| Formula | Space group | System | lab value | Method | Remark | Electron work function [eV] |
|---|---|---|---|---|---|---|
| AgP2BiSe6 | - | neutral Bi-on-Se antisite (3-fold site) in a sheet, 30-atom host supercell | - | DFT (LDA) | doubtful | 5.4 |
| gallium monoarsenide | #166 | (0001) surface, d_slab = 13.3 Å | GaAs (zincblende, F-43m): work function 4.7 eV (300 K) | rSCAN | - | 4.2 |
| carbon | - | substitutional Li impurity in a sheet, with 3.12% lithium | - | DFT-PBE | doubtful | 3.3 |
| intermetallic PdFe3 | #225 | (110) surface, d_slab = 4.1 Å | - | DFT-PBEsol | - | 4.7 |
| ZrTaC2 (zirconium tantalum carbide) | #123 | (110) surface, d_slab = 9.2 Å | - | DFT (LDA) | - | 3.8 |
| Ti2HfCN2 | I4/mmm | (110) surface, 8.8 Å film | - | PW91 | - | 3.0 |
| IrNiGe2 (iridium nickel germanide) | #31 | (100) surface, d_slab = 5.4 Å | - | DFT-r2SCAN | - | 4.7 |
| MnNbAs2 | - | (10-10) film, about 9 Å thick, with Sn for the outermost As | - | DFT-PBE | - | 4.5 |
| SiSSe | #156 | sheet, 5 monolayers | - | PBE+D3(BJ) | doubtful | 5.9 |
| rutile VO2 | P42/mnm | (100) surface, 11.5 Å film | VO2 (P21/c): work function 4.81 eV | DFT-PBE | - | 5.8 |
| ZrSnSe4 (zirconium tin selenide) | #10 | sheet, thickness 1 layer | - | DFT-PBEsol | - | 5.8 |
| intermetallic SrAg2Sn2 | #139 | (100) surface, d_slab = 9.2 Å | - | vdW-DF2 | - | 3.7 |